compound, space group, case, functional, volume per atom [A^3/atom]
rhombohedral Mn2ZnC, R-3m, -, PET-OMat-S (machine-learned potential), 11.2
trigonal Ta2MoS4Se2, P3m1, -, r2SCAN+D3(BJ), 20.3
Ca2Cd3Cu2, C2/m, +1.6% biaxial strain in the (001) plane, PBEsol, 21.4
cubic Au7Pb, Fm-3m, -, LDA, 17.7
monoclinic Ca3MgIn16, Pm, -, PBEsol, 26.1
tetragonal Mg2Pt2ZnIn, P-4m2, pressurized to 4 GPa, HSE06, 19.2
hexagonal Sn4C2TeSe, P-6m2, -, PBEsol, 19.8
CaAg6Ge2, P4/mmm, +2% biaxial strain in the (001) plane, r2SCAN, 19.4
perovskite lanthanum lutetium oxide, -, -3.6% (100) biaxial strain, PBEsol, 13.8
tetragonal V2Ni, I4/mmm, -, rMS-RPBEl, 12.5
tetragonal Ti2Ru3Ni2Al3, P4mm, -, r2SCAN, 13.3
hexagonal TiCoGe, P-62m, uniaxial [0001] strain of +0.8%, PBEsol, 13.3